compound, case, functional, remark, ¹¹⁵In C_Q [MHz], asymmetry η_Q of the quadrupole coupling tensor
InGaZnO4 in the amorphous phase, "In atom (neighbours O at 2.00, 2.13 and 2.15 Å; H at 1.73 Å; nearest metal Zn at 3.29 Å; 1.73 Å from the defect) at an O vacancy holding one H (charge -1; as H on metal; the missing O was bonded to 3 In and 1 Zn; nearest metals Zn at 1.5 Å, Zn at 1.7 Å, Zn at 1.8 Å, Zn at 2.4 Å and Zn at 3.2 Å)", r2SCAN, "such values missed their lab check, which had only other elements; a learned potential made the glass; metals trap two of the electrons, and in HSE06 such forms are almost never as stable as charge +1; includes a lasting rearrangement of the glass", -414, 0.25